DFT results

crystal	system	functional	remark	⁶⁹Ga Fermi-contact hyperfine constant [MHz]	principal value of A(⁶⁹Ga) with the smallest magnitude [MHz]	principal ⁶⁹Ga hyperfine coupling constant of intermediate magnitude [MHz]	⁶⁹Ga hyperfine principal value (largest in magnitude) [MHz]
amorphous In-Ga-O with In:Ga = 1:5	Ga atom (neighbours O at 1.85, 1.85, 1.86 and 1.93 Å; nearest metal Ga at 3.05 Å; 4.61 Å from the defect) at an O vacancy (charge +1; the missing O was bonded to 1 In and 2 Ga; nearest metals Ga at 1.8 Å, Ga at 2.0 Å, In at 2.1 Å, Ga at 3.6 Å and Ga at 3.6 Å)	LAK on r2SCAN geometries	not checked against measurements; a learned potential made the glass; the isotropic part lacks core polarization; this form is never the stable one in HSE06	53.6	50.7	51.1	59.1